DFT results

## B2BaIr2 in I4/mmm, neutral missing boron atom, 25-atom cell, chemical potentials of the pure elements
r2SCAN+rVV10 results
remark: doubtful: it includes the strain energy of another functional's geometry
formation energy: 2.13 eV

## Bi2S3 in P-1, neutral Bi vacancy (site 3 of 3), 30-atom cell, S-rich
PET-OMat-S (machine-learned potential) results
formation energy: 1.40 eV

## AlCoIrTa in P4mm, neutral aluminum-on-tantalum antisite defect, 32-atom cell, chemical potentials of the pure elements
hybrid DFT (HSE06) results
remark: doubtful: it includes the strain energy of another functional's geometry
formation energy: 0.19 eV

## Ru5Rh in C2/m, neutral Ru vacancy (site 3 of 5), 36-atom cell, Rh-rich
DFT (PBEsol) results
formation energy: 2.69 eV

## MnSe in R-3m, neutral missing manganese atom (7-fold site), 24-atom supercell, Se-rich conditions
DFT (r2SCAN) results
remark: not the ground state; doubtful: it includes the strain energy of another functional's geometry
formation energy: -1.27 eV

## Ge5Sn3 in Pmm2, neutral missing germanium atom (site 1 of 3), 32-atom supercell, Sn-rich conditions
hybrid DFT (HSE06) results
remark: doubtful: it includes the strain energy of another functional's geometry
formation energy: 2.52 eV

## NbO3Pb in Pm-3m, neutral missing niobium atom, 40-atom cell, chemical potentials of the pure elements
DFT (PBEsol) results
formation energy: 2.20 eV

## Ga5As2Sb3 in Cm, neutral As-on-Sb antisite (site 1 of 3), 30-atom cell, from the pure elements
DFT-LDA results
remark: doubtful: it includes the strain energy of another functional's geometry
formation energy: -0.23 eV

## La2O in P4/mmm, neutral missing lanthanum atom (14-fold site), 24-atom supercell, La-rich conditions
r2SCAN+rVV10 results
formation energy: 2.06 eV

## As3GaIn6P4 in Cm, neutral hydrogen interstitial defect, 28-atom cell, chemical potentials of the pure elements
DFT (PBEsol) results
remark: doubtful: it relaxed to a cell whose proportions differ from the given one's by over 8%
formation energy: 1.21 eV

## Co7Ge6Zr4 in Im-3m, neutral missing germanium atom, 34-atom cell, chemical potentials of the pure elements
DFT (r2SCAN) results
formation energy: 2.96 eV

## RhPd4 in R-3m, neutral Pd vacancy (next to 9 Pd and 3 Rh), 35-atom cell, Pd-rich
BEEF-vdW results
remark: doubtful: it includes the strain energy of another functional's geometry
formation energy: 0.86 eV

## Ga3AlP3As in Pmm2, neutral As-on-P antisite (site 4 of 6), 32-atom cell, from the pure elements
SOGGA results
remark: doubtful: it includes the strain energy of another functional's geometry
formation energy: 0.22 eV

## Ti2Cl3Br3 in P-62m, neutral Cl interstitial, 24-atom cell, from the pure elements
optB88-vdW results
formation energy: -0.04 eV

## CoPTe in Pmn21, neutral cobalt-on-phosphorus antisite defect, 24-atom cell, chemical potentials of the pure elements
DFT (PBEsol) results
formation energy: 2.67 eV

## As8Ga9N in P31m, neutral hydrogen interstitial defect, 36-atom cell, chemical potentials of the pure elements
r2SCAN+D4 results
formation energy: 0.58 eV

## ZrNi5Zn7 in C2, neutral Zn-on-Ni antisite (11-fold site), 26-atom cell, from the pure elements
DFT (PBEsol) results
formation energy: 0.30 eV

## TiNi7 in P-6m2, neutral Ni vacancy (site 1 of 3), 24-atom cell, Ni-rich
SevenNet-0 (machine-learned potential) results
formation energy: 1.50 eV

## AlGaInN3 in P63mc, neutral indium-on-aluminum antisite defect, 48-atom cell, chemical potentials of the pure elements
DFT (r2SCAN) results
formation energy: 2.98 eV

## MoNi2Pt in I4/mmm, neutral missing nickel atom, 32-atom cell, chemical potentials of the pure elements
MACE-MPA-0 (machine-learned potential) results
formation energy: 1.74 eV

## Au7AgIn6Sn2 in Pmm2, neutral Au-on-In antisite (site 4 of 4), 32-atom cell, from the pure elements
r2SCAN+SOC results
remark: doubtful: it includes the strain energy of another functional's geometry
formation energy: 0.72 eV

## Ga3InN4 in I-42m, neutral gallium-on-indium antisite defect, 32-atom cell, chemical potentials of the pure elements
BLYP results
remark: doubtful: it includes the strain energy of another functional's geometry
formation energy: -1.74 eV

## Cu8In3Sn in Cm, neutral nitrogen interstitial defect, 36-atom cell, chemical potentials of the pure elements
DFT (r2SCAN) results
formation energy: 2.36 eV

## Al2In3P4Sb in Cm, neutral missing aluminum atom (next to 1 P and 3 Sb), 30-atom cell, chemical potentials of the pure elements
DFT (PBEsol) results
formation energy: 2.23 eV